compound; system; theory; remark; result
Zr-terminated orthorhombic perovskite-type calcium zirconate (010)–copper(001) interface; -; r2SCAN+rVV10 with HSE06 band edges; -; φ_Bn 2.21 eV
W in place of Ni at the interface of NiSi0.5Ge0.5(10-1) on Si0.5Ge0.5(111); 1.88×10¹⁴ per cm²; r2SCAN; "a nearly equal site gives another shift; an idealized interface; this method failed its lab check"; "electron barrier height 0.40 eV; hole Schottky barrier height 0.20 eV"
hafnium dodecaboride (111) (Fm-3m) deposited on BaAgP(0001) (P63/mmc); -; r2SCAN+rVV10 with HSE06 band edges; this method failed a lab check: a barrier's change between two metals on one substrate; "φ_Bn 0.98 eV; φ_Bp -0.24 eV"
a-Al2Mg2O5 deposited on gallium nitride; -; r2SCAN with hybrid band edges; "a learned potential made the glass; this method failed a lab check: barrier for electrons"; E_c(Al2Mg2O5) - E_c(GaN) 1.883 eV
Cu2SnTe3(010) (Imm2) deposited on BaHfN2(001) (P4/nmm); -; r2SCAN+rVV10 with HSE06 band edges; this method failed a lab check: a barrier's change between two metals on one substrate; "φ_Bn 1.36 eV; φ_Bp 0.78 eV"
A-type sesquioxide-type lanthanum oxide (0001)–thallium(0001) interface; -; r2SCAN+rVV10 with HSE06 band edges; -; φ_Bn 1.92 eV
P42/mnm IrO2(101) on I-42d MgGeAs2(101); -; r2SCAN+rVV10 with HSE06 band edges; this method failed a lab check: a barrier's change between two metals on one substrate; "φ_Bn 0.80 eV; φ_Bp 0.71 eV"
scandium trialuminide (100) (Pm-3m) deposited on copper gallium oxide (01-12) (R-3m); -; r2SCAN+rVV10 with HSE06 band edges; this method failed a lab check: a barrier's change between two metals on one substrate; "φ_Bn 0.39 eV; φ_Bp 2.05 eV"
YGe on AlGaN2(10-10); -; r2SCAN with HSE06 band edges; this method failed its lab check; "φ_Bn 1.51 eV; φ_Bp 2.68 eV"
rhenium diboride contact to F-terminated diamond(110); -; r2SCAN with HSE06 band edges; this method failed its lab check; "φ_Bn 0.79 eV; φ_Bp 4.51 eV"
TiSi(001)/Si(111) contact; -; HSE06; "an idealized interface; the same calculation in r2SCAN failed its lab check"; "electron barrier height 0.35 eV; hole Schottky barrier height 0.80 eV"
platinum contact to boron arsenide (110); -; r2SCAN with HSE06 band edges; "this method failed a lab check: a barrier's change between two contacts on one III–V crystal; this method failed a lab check: a barrier's change between two nitrides or other such compounds on Si or Ge"; "φ_Bn 1.37 eV; φ_Bp 0.39 eV"
ScSn2 contact to silicon(110); -; r2SCAN with HSE06 band edges; this method failed its lab check; "φ_Bn 0.43 eV; φ_Bp 0.69 eV"
P-3m1 Sb2Te(0001) on Cm ScAl3N4(010) [wurtzite (11-20)]; -; r2SCAN+rVV10 with HSE06 band edges; this method failed a lab check: a barrier's change between two metals on one substrate; "φ_Bn 2.72 eV; φ_Bp 2.32 eV"
1L hafnium diselenide on a hafnium nitride (100) electrode; -; r2SCAN+rVV10 with HSE06 band edges; this method failed a lab check: a barrier's change between two contacts, against spectra; "φ_Bn 0.129 eV; φ_Bp 1.007 eV"
palladium silicide contact to cadmium sulfide (0001); -; r2SCAN with HSE06 band edges; "this method failed a lab check: a barrier's change between two contacts on one III–V crystal; this method failed a lab check: a barrier's change between two nitrides or other such compounds on Si or Ge"; "φ_Bn 0.35 eV; φ_Bp 1.81 eV"
Co2FeSi(100) (Fm-3m) deposited on NaMgAs(001) (P4/nmm); -; r2SCAN+rVV10 with HSE06 band edges; this method failed a lab check: a barrier's change between two metals on one substrate; "φ_Bn 0.34 eV; φ_Bp 1.42 eV"
Ta2Ni contact to aluminum nitride (10-10); -; r2SCAN with HSE06 band edges; this method failed its lab check; "φ_Bn 2.53 eV; φ_Bp 3.08 eV"
Ru2Si contact to silicon(111), with interfacial Ba; -; r2SCAN with HSE06 band edges; this method failed its lab check; "φ_Bn 0.53 eV; φ_Bp 0.58 eV"
chromium monoboride (010) (Cmcm) deposited on barium iodide (100) (Pnma); -; r2SCAN+rVV10 with HSE06 band edges; this method failed a lab check: a barrier's change between two metals on one substrate; "φ_Bn 1.51 eV; φ_Bp 2.39 eV"
titanium monosilicide (001) (Pnma) deposited on V2MoO8(010) (Cmm2); -; r2SCAN+rVV10 with HSE06 band edges; this method failed a lab check: a barrier's change between two metals on one substrate; "φ_Bn -0.22 eV; φ_Bp 2.17 eV"
O substituting for N at the Pd(001)/GaN(0001) interface; impurity sheet density 1.42×10¹⁴ cm⁻²; HSE06; "the cell has a built-in field; a lone dopant may differ; an idealized interface; the same calculation in r2SCAN failed its lab check on Si and Ge"; "electron barrier height 1.65 eV; hole Schottky barrier height 1.54 eV"
V3B2 contact to aluminum arsenide (001); -; r2SCAN with HSE06 band edges; this method failed its lab check; "φ_Bn 0.54 eV; φ_Bp 1.46 eV"
Pd2Ge contact to 3C-SiC(001); -; r2SCAN with HSE06 band edges; this method failed its lab check; "φ_Bn 0.71 eV; φ_Bp 1.51 eV"
1L hafnium disulfide on a ruthenium(10-10) electrode; -; r2SCAN+rVV10 with HSE06 band edges; this method failed a lab check: a barrier's change between two contacts, against spectra; "φ_Bn 0.582 eV; φ_Bp 1.471 eV"
LiZn(110) (Fd-3m) deposited on magnesium orthogermanate (110) (Fd-3m); -; r2SCAN+rVV10 with HSE06 band edges; this method failed a lab check: a barrier's change between two metals on one substrate; "φ_Bn 0.90 eV; φ_Bp 4.35 eV"
tetrairon nitride (100) (Pm-3m) deposited on Ba3GeO(010) (Pnma); -; r2SCAN+rVV10 with HSE06 band edges; this method failed a lab check: a barrier's change between two metals on one substrate; "φ_Bn 0.92 eV; φ_Bp -0.34 eV"
MgLa contact to zinc oxide (000-1); -; r2SCAN with HSE06 band edges; this method failed its lab check; "φ_Bn 0.00 eV; φ_Bp 2.50 eV"
copper(100) (Fm-3m) deposited on iron diphosphide (101) (Pnnm); -; r2SCAN+rVV10 with HSE06 band edges; this method failed a lab check: a barrier's change between two metals on one substrate; "φ_Bn 0.88 eV; φ_Bp 0.74 eV"
palladium silicide (11-21) (P-62m) deposited on germanium telluride (11-20) (R3m); -; r2SCAN+rVV10 with HSE06 band edges; this method failed a lab check: a barrier's change between two metals on one substrate; φ_Bn 0.75 eV
Tm on CdTe(110); -; r2SCAN with HSE06 band edges; "this method failed a lab check: a barrier's change between two contacts on one III–V crystal; this method failed a lab check: a barrier's change between two nitrides or other such compounds on Si or Ge; 4f levels left out"; "φ_Bn -0.34 eV; φ_Bp 1.59 eV"
yttrium arsenide contact to Cd2SeTe(001); -; r2SCAN with HSE06 band edges; "this method failed a lab check: a barrier's change between two contacts on one III–V crystal; this method failed a lab check: a barrier's change between two nitrides or other such compounds on Si or Ge"; "φ_Bn -0.03 eV; φ_Bp 1.13 eV"